Formula  Symmetry  Case  Theory  Remark  Substitutional energy [eV]
3R beta-CuCNS  -  Mo(Cu) center, substitution level 1/8  r²SCAN  -  3.31
lanthanum nickel phosphide La2Ni3P4  P-4m2, no. 115  Co(Ni) center (site 3 of 3), substitution level 1/12  mBEEF  doubtful: it includes the strain energy of another functional's geometry  0.63
Sr3BeN2O  P4/mmm  Mg substituting for Be, 1 in 4  r²SCAN  -  2.37
Ti-Mo compound TiMo3  Fm-3m, no. 225  Ta(Ti) center, substitution level 1/8  r²SCAN  -  -0.09